When the point defect Co(Pd) in Cl4 F2 Pd1 Rb2 (space group C2/m, no. 12) (1-in-4 replacement) is calculated with RS-DDH, the calculated gap between filled and empty levels is 2.119 eV, the net spin moment of the cell is 3 μB and the largest spin moment on one atom is 2.835 μB. We ran DFT-HSE06 on a (100) film of TaNb2W2Mo (about 10 Å thick (on the ordered crystal's own axes), with Ti for the outermost Mo) and found that its calculated band gap is 0.00 eV. When the neutral point defect As(Sn) in As2 K2 Pb1 Sn1 (space group P3m1, no. 156) (24-atom simulation cell) is calculated with DFT-HSE06 (remark: doubtful: the k-mesh, or the interpolation on it, may be too coarse), the net spin moment of the cell is 0.500 μB and the largest spin moment on one atom is 0.070 μB. We ran DFT (LDA) on a (110)-oriented Pb7 S3 Se4 surface (space group C2/m, no. 12) (thickness t = 8.3 Å) and found that its ionization energy is 4.99 eV. We ran PET-OMat-S (machine-learned potential) on a (100)-oriented Ge2 Pt1 Zr2 surface (space group P4/mbm, no. 127) (thickness t = 13.1 Å) and found that its surface energy is 1.47 J/m². We ran r2SCAN+rVV10 on the point defect Mo(Cr) (6-fold site) in Ag1 Cr3 O8 (space group P-1, no. 2) (1-in-9 replacement) and found that its net spin moment of the cell is 9 μB and its largest spin moment on one atom is 2.422 μB. When the point defect Sn(Ge) (8-fold site) in Ge9 Pd25 (space group P-3, no. 147) (1-in-9 replacement) is calculated with DFT-HSE06, the substitution energy is 0.11 eV. We ran DFT-r2SCAN on the neutral point defect V(Nb) (site 2 of 2) in Lu1 Nb2 O8 Y1 (space group P2, no. 3) (vs. pure elements, 24 atoms/cell) and found that its formation energy is 17.49 eV.